At the HSE06 level, W on In's site next to a vacancy of Ga in InGaZnO4 in P2/m (with its cations ordered, in its lowest form at each charge) (remark: the supercell may bias an open shell's anisotropy; it may have changed its form; not checked against measurements) shows a change in defect formation energy at -2% biaxial strain in the (001) plane for charge state +1, with the Fermi level at the VBM of -226 meV.
At the rev-vdW-DF2 level, the band of the bend of NH bonded to two Si (mixed with the Si-N stretch of NH2 bonded to Si; the 3rd highest in wavenumber of 3 such; one mode per cell) at the reacting site after the step N-H* + SiMe2(NMe2)2 → N-SiMe2(NMe2)* + HNMe2 on β-Si3N4(0001) with 6.0 NH2 and 6.0 NH per nm² (1.5 nm² cell) (remark: such values missed their lab check in r2SCAN+rVV10; the product may have lower forms) shows a harmonic vibrational frequency of 871 cm-1.
According to scalar-relativistic PBE0, the xenon–thallium neutral-atom pair in isolation (pair energy minus the sum of the isolated-atom energies, lowest state found) (remark: not checked against measurements) has an interatomic potential at 0.9 Å of 598.9 eV, an interatomic potential at 1 Å of 382.0 eV and an interatomic potential at 1.1 Å of 247.0 eV.
According to r2SCAN+rVV10, tricarbonyl(cycloheptatriene)molybdenum adsorbed on amorphous SiO2 surface with an OH density of 4.1 nm⁻² (in-plane cell area 1.45 nm²) (remark: one patch of a glass that a learned potential made; the slab has a lower form) has a shortest oxygen–hydrogen distance, from the molecule to the surface of 1.80 Å, a Δd_max(Mo–C)/d0 upon adsorption of 3 % and a Q_Bader(adsorbate) of 0.03 e.
According to PBEsol, polar orthorhombic ZrO2 (space group 29) with cation-site Pb at 6.25% and compensating O vacancies on 3.12% of the O sublattice (no applied stress, one SQS realization with cell contents Zr30Pb2O62) (remark: not checked against measurements) has a unit-cell edge length a of 5.288 Å, a cell length b of 5.043 Å and a lattice parameter c of 5.109 Å.
At the ωB97X-D3(BJ) level, gaseous GaBrI⁺ (singlet, cation of: bromoiodogallium) shows a harmonic vibrational frequency of mode 1 of 4 (ascending order) of 82 cm-1, a harmonic vibrational frequency of mode 2 of 4 (ascending order) of 83 cm-1, a harmonic vibrational frequency of mode 3 of 4 (ascending order) of 223 cm-1 and a harmonic vibrational frequency of mode 4 of 4 (ascending order) of 453 cm-1.
At the r2SCAN+rVV10 level, gallium-doped Al0.67Sc0.33N, hexagonal BN-like polymorph with planarity enforced, 8.33% cation-site doping (epitaxial constraint: wurtzite-phase (0001), biaxial strain -3%, single quasirandom configuration, Al28Sc16Ga4N48) (remark: not checked against measurements) shows a unit-cell edge length a of 3.168 Å and a lattice parameter c of 4.722 Å.
According to r2SCAN, an O atom (bonded to 3 In and 1 Zn at 2.08 to 2.35 Å) in amorphous In-Zn-O with In:Zn = 5:1 (melt-quench model no. 2, without defects) (remark: such values missed their lab check; a learned potential made the glass; the sign means little, as η is near 1) has an electric quadrupole coupling constant C_Q of the O-17 nucleus of 2.23 MHz and an EFG asymmetry parameter η of 0.99.
According to r2SCAN+rVV10, the band of the umbrella of CH3 bonded to N (6 modes per cell) at the reacting site after the step O-H* + Hf(NMe2)4 → O-Hf(NMe2)3* + HNMe2 on germanium (100)-(2×1) surface with one OH group and one hydrogen atom per dimer and the groups lined up on one side of the row (1.3 nm² per periodic cell) (remark: the product may have lower forms) has a lowest harmonic frequency in the band of 1421 cm-1 and a maximum harmonic wavenumber among the band's modes of 1456 cm-1.
According to transition-state theory on rev-vdW-DF2//r2SCAN+rVV10, the reaction N-H* + HfCp2Cl2 → N-Hf(C5H5)Cl2* + CpH (with that N pulled off the surface, so that the unit has no bond to the surface; HfCp2Cl2 = dichlorobis(cyclopentadienyl)hafnium) on AlN(0001), with NH2 on three in four of the top Al atoms and NH3 on the rest (1.00 nm² cell, gas at 10 Pa) (remark: this method missed its lab check on sticking probabilities; a higher saddle may lie on the way; a lower path may exist; the polar slab has an unscreened field; with estimated vibrations) has a log10 k_fwd (k_fwd in s⁻¹, adsorbed reactant) at 250 °C of -13.6.
According to ωB97M-V/SMD//B3LYP-D4, Ge–O bond cleavage in GeH(GeH3)2–OH (germanium cluster model) by H3PO4 in aqueous solution (microsolvated by 3 extra waters, 1 mol/L etchant, direct reaction without forming an adduct, not the most favorable path found) (remark: this method missed its lab check; rough, as a constrained structure stands in for a saddle) has a ΔG‡ at 25 °C (maximum rise in G from the reactants or any prior minimum) of 56.7 kJ mol⁻¹.
According to r2SCAN ΔSCF on r2SCAN+rVV10 geometries, a surface Ru atom (bonded to H and 9 Ru; 1.2 Å below the adsorbate-free surface's top heavy atom; one of 3 alike) beside intact adsorbed GaEt3 on Ru(0001), with a quarter layer of O in hcp hollows (2×2) (coverage 0.99 per nm²) (remark: its lab check passed, but had no case like this; at best metastable, as a reacted form is lower) has an EB(Ru 3d5/2) (EF = 0, calibrated to one experimental line) of 279.57 eV, a ΔBE(Ru 3d5/2) vs. the substrate peak of -0.43 eV, an initial-state Ru 3d5/2 chemical shift referenced to the substrate signal of -0.40 eV and a final-state relaxation term in BE(Ru 3d5/2) − BE(substrate Ru 3d5/2) of -0.03 eV.